Computed values

compound; system; method; greatest force pulling the fragment of 1 Al and 1 Cl back [eV/Å]; rise of the fragment of 1 Al and 1 Cl at the greatest force [Å]; angle of its flight from the normal (as the fragment of 1 Al and 1 Cl comes clear) [degrees]; kinetic energy of its lateral motion (as the fragment of 1 Al and 1 Cl comes clear) [eV]; kinetic energy of its rotation and vibration (as the fragment of 1 Al and 1 Cl comes clear) [eV]; kinetic energy of the slab (as the fragment of 1 Al and 1 Cl comes clear) [eV]
Cl/Al(100) at a coverage of 3.1 atoms/nm²; recoil ejection of AlCl from the surface, kick along the outward normal to the group fragment of 1 Al and 1 Cl as a whole with ligands that it shared with its neighbours, which has 6 Al-Al and 1 Cl-Al bonds to the surface and whose Al lies 3.98 Å below the highest atom, 1.27 nm² cell at 0 K, one trajectory after a recoil of 4.351 eV; r2SCAN molecular dynamics; 1.71; 0.98; 36; 0.14; 0.04; 0.86